First-principles data

Compound  Symmetry  Functional  Result
BiLaO3  R-3  DFT (r2SCAN)  average net Bader charge per La atom 2.13 e; average net Bader charge per Bi atom 1.85 e; average net Bader charge per O atom -1.32 e
Pt2CuK2O6  C2/m  hybrid DFT (HSE06)  theoretical smallest direct gap 3.40 eV; theoretical band gap with SOC 3.39 eV